Computed values

compound, space group, case, measured, theory, calculated band gap [eV]
Ti6CrMn3Ir2, Amm2, -, -, HSE06, 0.00
Mg2Cu, Fddd, "(010) surface, 6.7 Å film", "bulk Mg2Cu (Fddd): band gap 0 eV (metallic, no gap)", r2SCAN, 0.00
(110)-oriented Ca5Ag surface, P4/mmm, 10.6 Å film, -, HISS, 0.00
thallium chloride (TlCl), Fm-3m, "(001) face, 12.7 Å film", "bulk TlCl (cubic, Pm-3m): band gap 3.2 eV", evGW0@r²SCAN, 5.40